formula & space group & method & cell volume per atom [A^3/atom] \\
\hline
Sm5Si3C & P63/mcm & DFT (r2SCAN) & 23.9 \\